DFT results

| Formula | Space group | System | Method | Remark | Result |
|---|---|---|---|---|---|
| rutile TiO₂ | P4₂/mnm | point defect V_{Ti}, M_tot = 0 μ_B at q = -2, M_tot = 1 μ_B at q = -3, metastable state at q = -3 | HISS | one charge is never the lowest (negative U); depends on the cell's size | total mass-weighted distortion ΔQ (-2/-3) 1.29 amu^½ Å; maximum atomic displacement between charge states -2 and -3 0.12 Å |
| 4H-SiC | P6₃mc | C_{Si}–F_{C} pair, on h-site Si and k-site C, then h-site C and h-site Si after taking an electron, spin moment 1 μB for charge -2 and 0 μB for charge -3, metastable state at charge -3 | HSE06 | one charge is never the lowest (negative U) | total mass-weighted distortion ΔQ (-2/-3) 1.49 amu^½ Å; maximum atomic displacement between charge states -2 and -3 0.27 Å |
| monoclinic ZrO₂ | - | point defect Pd_{Zr}, M_tot = 1 μ_B at q = -1, M_tot = 0 μ_B at q = -2, metastable state at q = -2 | DD-r2SCAN | a lower electronic state was found | total mass-weighted distortion ΔQ (-1/-2) 2.14 amu^½ Å; maximum atomic displacement between charge states -1 and -2 0.27 Å |
| C | Fd3̄m | point defect Pt_{C}, total magnetic moment 1 μB for q = +1 and 0 μB for q = 0 | HSE06 | the spin is unsure | total mass-weighted distortion ΔQ (+1/0) 2.65 amu^½ Å; maximum atomic displacement between charge states +1 and 0 0.17 Å |